{"formula": "tau-Zr2Co21B6", "lab value": "a = 10.597 Å (Cr23C6 type (tau))", "xc": "PBE", "lattice constant a [Å]": 10.56}
{"formula": "SiSn", "sg": "P3m1", "xc": "r²SCAN", "elastic Debye temperature [K]": 335.5}
{"formula": "Bi2Te3 (bismuth telluride)", "case": "2D sheet", "xc": "HSE06", "electron affinity [eV]": 4.27}
{"formula": "Sc2InN3 (scandium indium nitride)", "sg": "P4/mmm", "case": "[001] axis strained by +4.5%, remaining dimensions unchanged", "xc": "MACE-MPA-0 (machine-learned potential)", "lowest optical phonon at the zone centre (negative if imaginary) [cm⁻¹]": 82.29}